First-principles data

NbW3Mo2 (P4/mmm), (110) surface, 8.9 Å film / HSE06 hybrid DFT / density of states within about 0.2 eV of the Fermi level 0.514 states/eV per atom
scheelite hafnium germanate(101) surface, 4.4 Å slab / r2SCAN+rVV10 / surface energy 1.53 J/m2
Pd4Pt5 (I4/mmm) / DFT-LDA / density of states within about 0.4 eV of the Fermi level 1.606 states/eV per atom
Ba2La2SbAs (Cmcm) / PET-OMat-S (machine-learned potential) / energy of formation -0.88 eV/atom
BaMgPdZn (R3m), neutral Mg on the Pd site, cell size N_atoms = 32 / HSE06 hybrid DFT / density of states within about 0.4 eV of the Fermi level 0.477 states/eV per atom
In₆SSe₈ (Cm), neutral In-site vacancy (site 2 of 6), cell size N_atoms = 45 / r2SCAN+D3(BJ) / largest shift of a host atom 1.264 Å
MgZn2O3 (Pmn21), (010) surface, 9.6 Å film / HSE06 hybrid DFT / surface energy 1.38 J/m2
Ag₇Cu₂ (C2/m), neutral interstitial B, supercell size: 36 atoms, chemical potential limit: Cu-rich / DFT-LDA (remark: doubtful: it includes the strain energy of another functional's geometry) / defect formation energy 0.98 eV
TiMn₂Ga₅(100) surface (I4/mmm), 7.6 Å slab / DFT (PBEsol) / net moment 0.69 μB/atom
TaV₃Fe₄P₄ (Pm) / DFT (PBEsol) / density of states within about 0.4 eV of the Fermi level 0.751 states/eV per atom / energy of mixing from VFeP and TaFeP in the Pnma structure 4.613 meV/atom
half-Heusler VCoGe, neutral vanadium on the Co site, cell size N_atoms = 24 / DFT (PBEsol) / computed gap between filled and empty levels 0.000 eV
Na₂PtS₂(010) surface (Immm), 13.2 Å slab / DFT-LDA / ionization energy 4.88 eV
La2Ag3CuSn4 (P-4m2), neutral Cu-on-Ag antisite (5-fold site), 30-atom cell / r2SCAN meta-GGA / density of states within about 0.4 eV of the Fermi level 0.374 states/eV per atom
Ca4AuAg2 (R-3m), neutral Ag vacancy, 28-atom cell, from the pure elements / HSE06 hybrid DFT (remark: doubtful: it includes the strain energy of another functional's geometry) / defect formation energy 0.68 eV
Y₃PdNiCuAl₃ (P3) / r2SCAN meta-GGA / lattice constant a 7.011 Å / lattice constant c 4.019 Å
Pt₃Ni(110) surface (Pmmm), 6.6 Å slab / r2SCAN+rVV10 / net moment 0.60 μB/atom
SrTe₃(100) surface (P-42₁m), 15.5 Å slab / HSE06 hybrid DFT / ionization energy 5.43 eV
ScIrCoIn (F-43m), Y substituting for Sc, 1 in 8 / DFT (PBEsol) / lattice constant a 6.301 Å / mean distance from the doped site to its 8 nearest neighbours 2.784 Å / change in volume per atom 1.288 %
PtBiSb (P213), (001) surface, 13.2 Å film / DFT (PBEsol) / surface energy 0.76 J/m2
Mn5Si3-type Zr₅Si₃ (P6₃/mcm), Ca substituting for Zr (15-fold site), 1-in-20 replacement / r2SCAN+SOC / density of states within about 0.4 eV of the Fermi level 0.484 states/eV per atom
La₂Zn₆Ge₃(10-10) surface (P-62m), 19.7 Å slab / r2SCAN+SOC / work function 3.19 eV
RuNi₅(010) surface (Pmmn), 11.2 Å slab / HISS / density of states within about 0.2 eV of the Fermi level 0.243 states/eV per atom / spin polarisation near the Fermi level -24.79 % / largest spin moment on one atom 1.989 μB
dititanium carbide (Ti₂C) (I4₁/amd), Gd substituting for Ti, 1-in-16 replacement / HSE06 hybrid DFT (remark: doubtful: it includes the strain energy of another functional's geometry) / substitution energy 2.24 eV
ordered Mg₀.₅Cd₀.₅S₀.₅Te₀.₅ (I2₁2₁2₁), P substituting for S, 1-in-8 replacement / r2SCAN meta-GGA / computed widest gap near the Fermi level 1.633 eV / computed gap between filled and empty levels 0.000 eV